Computed values

ZnTe (space group F-43m), intrinsic stacking fault on (111), under 2% compressive biaxial strain in the plane by r²SCAN => normal displacement across the fault (positive for expansion) 0.024 Å, electron potential-energy step across the fault, towards the cation face -0.025 eV
polar Pca2₁ phase of Hf<sub>0.5</sub>Zr<sub>0.5</sub>O<sub>2</sub> with 3.12 cat.% Lu and 3.12 cat.% Ta, zero pressure, one Hf<sub>15</sub>Zr<sub>15</sub>LuTaO<sub>64</sub> SQS by LDA => mean static k value at fixed strain 22.8, static dielectric constant along the long a axis at fixed strain 20.3, low-frequency dielectric constant along [010], clamped cell 25.2, low-frequency dielectric constant along [001], the polar axis, at constant strain 23.1
gaseous ReI, name: rhenium monoiodide by binary-encounter-Bethe (BEB) theory on Hartree-Fock orbitals with an ωB97M-V threshold (remark: not checked against measurements; Hartree-Fock's electronic state may differ from DFT's; a ground state's spin is unsure) => ⟨σ<sub>ion</sub> v⟩ for Maxwellian electrons at kT_e = 2 eV 9.1e-16 m³/s, ⟨σ<sub>ion</sub> v⟩ for Maxwellian electrons at kT_e = 3 eV 5.4e-15 m³/s, ⟨σ<sub>ion</sub> v⟩ for Maxwellian electrons at kT_e = 5 eV 2.7e-14 m³/s, ⟨σ<sub>ion</sub> v⟩ for Maxwellian electrons at kT_e = 10 eV 1.1e-13 m³/s
amorphous HfO2 with 6.7 OH per nm², tetrakis(dimethylamido)hafnium adsorbed on a full inhibitor layer of trimethoxy(phenyl)silane (bound by SiPh(OMe)3 + H* → SiC8H11O2* + CH4O; 2.5 per nm²), 1.19 nm² cell by transition-state theory on ωB97M-V//r²SCAN+rVV10 (remark: not checked against measurements; one patch of a glass that a learned potential made; with estimated vibrations) => activation energy of non-dissociative desorption at 250 °C (Arrhenius) 0.87 eV, log10 of the rate constant for non-dissociative desorption in s⁻¹ at 150 °C 8.7, log10 of the rate constant for non-dissociative desorption in s⁻¹ at 250 °C 10.7, log10 of the rate constant for non-dissociative desorption in s⁻¹ at 350 °C 12.0
amorphous Si3N4 with 4.3 NH2 and 4.3 NH per nm², reaction NH2* + butanal → N=C4H8* + H2O, 1.16 nm² cell, gas at 10 Pa by transition-state theory on rev-vdW-DF2//r²SCAN+rVV10 (remark: this method missed its lab check on sticking probabilities; its edge-sharing tetrahedra may be unusually reactive; one patch of a glass that a learned potential made; the slab has a lower form; with estimated vibrations) => log10 of the net rate per site in s⁻¹ at 150 °C, ignoring competing reactions -11.5, log10 of the net rate per site in s⁻¹ at 250 °C, ignoring competing reactions -9.6, log10 of the net rate per site in s⁻¹ at 350 °C, ignoring competing reactions -8.3, log10 of the net rate per site in s⁻¹ at 450 °C, ignoring competing reactions -7.3
(0001)-oriented wurtzite AlN between shorted (110)-oriented platinum electrodes, 8 cation layers thick, fcc Pt strained to match the film, abrupt interfaces, single domain, layers numbered along the polarization direction by r²SCAN+rVV10 (remark: not checked against measurements; an electrode reconstructed) => layer-resolved density of states at E<sub>F</sub> for cation layer 7 0.0022 per eV per cation, layer-resolved density of states at E<sub>F</sub> for cation layer 8 0.0061 per eV per cation
non-polar orthorhombic (Pbcn) HfO2 with Zr on 50% of the cation sites, with the dopants filling adjacent cation planes in turn, normal to the polar phase's a axis, Hf<sub>16</sub>Zr<sub>16</sub>O<sub>64</sub> supercell, zero stress by HSE06 on r²SCAN+rVV10 geometries (remark: not checked against measurements) => HOMO offset relative to the polar orthorhombic Pca2_1 phase, with levels aligned at the anions -0.43 eV, conduction-band offset relative to the polar Pca21 phase (anion-aligned) 0.12 eV
gas-phase dissociative electron attachment e⁻ + Te(SiMe3)F → TeF⁻ + SiMe3 by r²SCAN-D4//ωB97X-D3(BJ) (remark: not checked against measurements) => thermochemical threshold at 0 K 0.65 eV
the aqueous cleavage of the Si-Si bond of SiH2(OH)-SiH2F (a cluster model of silicon) by water, 3 further explicit waters, in pure water, associative path by r²SCAN-D4/SMD//B3LYP-D4 (remark: this method missed its lab check) => Gibbs energy of activation at 25 °C taken as the largest increase from the reactants or any preceding minimum 98.3 kJ/mol, log10 of the Eyring rate constant per bond (s⁻¹) in pure water at 25 °C -4.4
α-quartz SiO2 (space group P3221), P on O's site, charge 0, spin 1/2, about C1 symmetry, nucleus: O with 2 Si at 1.62 Å, 2.99 Å from the atom with the most spin by DD-PBE0 on HSE06 geometries => ¹⁷O isotropic hyperfine coupling constant -4.33 MHz, electron–nuclear dipolar coupling constant T for ¹⁷O (A∥ = A<sub>iso</sub> + 2T) -3.17 MHz, nuclear quadrupole coupling constant of ¹⁷O -5.22 MHz, net spin within the atom's Voronoi cell 0.019 electrons
SrTl (space group Pm-3m), r2SCAN structure by r²SCAN + SOC => ρ₀λ product (constant mean free path approximation) 15.1 ×10⁻¹⁶ Ω m²
beta-Ga2O3 (space group C2/m), As on O's site, on the O site with 3 Ga neighbours at a mean 1.91 Å, net spin 1 μB at charge +2 and 0 μB at charge +1, in a metastable form at charge +1 by r²SCAN (remark: one charge is never the lowest (negative U); such energies were too low in their lab check) => vertical emission energy for radiative capture of an electron by the defect in charge state +2 0.59 eV, E<sub>opt</sub> (vertical), electron photoionization to the conduction band from charge +1 2.61 eV